Computed values

Compound, Space group, Theory, Remark, Softest optical mode frequency at q = 0 (negative if unstable) [cm-1]
Cd2Hg3S2Te3, R3m, Stillinger-Weber (force field), -, 26.55
TiMoSi, Pnma, PBEsol, -, 128.4
InSn2Te4, I-42d, PET-OMat-S (machine-learned potential), -, 22.44
Cu2ZnSiSSe3, Cm, PBEsol, -, 64.14
Mg3Zn9Al2, Immm, PBEsol, -, 34.91
SrCuBi, P-6m2, PBEsol, -, 60.27
AgCuF6, R-3, PBEsol, -, 86.40
Ca2CdI6, C2/m, rVV10, -, 27.07
Fe2PtNi, R-3m, PBEsol, -, 75.77
Ag7Cu3, Amm2, PBEsol, -, 73.36
Pt4PdCu4, I4/mmm, PET-OMAD-S (machine-learned potential), -, 69.76
BaMo2F8, Immm, SevenNet-l3i5 (machine-learned potential), not the ground state, 43.49
Fe6Ga2Al, C2/m, PBEsol, -, 58.59
Zn2Ga3Al3, Immm, SevenNet-0 (machine-learned potential), -, 33.60
Co2Pd2Ni5, C2/m, MACE-MPA-0 (machine-learned potential), -, 128.3
Sb2SeTe2, P2/m, rVV10, -, 23.54
CaPd2NiGa4, R-3m, r2SCAN, -, 60.29
Zr2TiS4Se2, Cm, rVV10, -, -43.17
PtNi4Cu4, I4/mmm, r2SCAN, -, 126.9
Sr2Ir2Sn, C2/c, PBEsol, -, 65.97
V4AuC2S, P-6m2, SevenNet-0 (machine-learned potential), -, 66.19
ZrNiB4, Cmmm, PET-OMat-S (machine-learned potential), -, 149.3
Hf4ZrC2N3, C2/m, PET-OMAD-S (machine-learned potential), -, 118.7
ScZr2Co, Pnma, MACE-MPA-0 (machine-learned potential), -, 64.13